Simulation summary

VRhSb (space group F-43m); r²SCAN; plasma energy ħω_p: 2.43 eV; root-mean-square Fermi velocity: 2.63 ×10⁵ m/s; ρ·λ: 23.8 ×10⁻¹⁶ Ω m²
K3NpO4(OH)2 (space group Pccn); r2SCAN shifted to the HSE06 gap; refractive index along the a axis at 589 nm: 1.78; refractive index at 589 nm for light polarized along b: 1.83; real part of the refractive index for E ∥ c at 589 nm: 1.72
Pd8BiSe2 (space group P-1); r²SCAN; electric field gradient (EFG) V_zz at bismuth nuclei: -39.5 ×10²¹ V/m²; asymmetry parameter of the electric field gradient at Bi: 0.23; absolute value of eQV_zz/h at the bismuth nucleus: 403 MHz; highest Bi NQR frequency: 66.9 MHz; electric field gradient (EFG) V_zz at selenium nuclei: -3.82 ×10²¹ V/m²; asymmetry parameter of the electric field gradient at Se: 0.75
La5PdGa2 (space group Pbam); r²SCAN; 400–700 nm absorption cross section per volume of a sphere in water in the small-particle limit: 22 μm²/μm³; 700–1350 nm absorption cross section per volume of a sphere in water in the small-particle limit: 5.2 μm²/μm³
Sc3Pt4Al7 (space group C2/m); r²SCAN; average Sc Bader charge: 1.63 e; average Pt Bader charge: -3.77 e; average Al Bader charge: 1.46 e
VCo2Ni (space group R-3m); r²SCAN; V 3d partial density of states at the Fermi level per eV per V atom: 0.42; Co 3d partial density of states at the Fermi level per eV per Co atom: 0.56; Ni 3d partial density of states at the Fermi level per eV per Ni atom: 0.63
Li2BaSnS4 (space group I-42m); r2SCAN shifted to the HSE06 gap; refractive index extrapolated to infinite wavelength: 2.15; optical permittivity ε_opt: 4.64; n at 589 nm: 2.24; zero-frequency electronic birefringence Δn(0): 0.014; birefringence value (Δn) at λ = 589 nm: 0.020; Abbe coefficient: 18
Ti4GaP (space group P4/mcc); r²SCAN; unscreened free-carrier plasma energy ħω_p: 2.91 eV; minimum principal-axis bare plasma energy ħω_p,min: 2.26 eV; lowest plasmon energy ħω_pl: 18.11 eV; opaque-surface solar absorptance α_sol: 42 %; luminous transmittance of a 10 nm thick film: 24 %; width of the photon-energy range with hyperbolic dispersion: 0.00 eV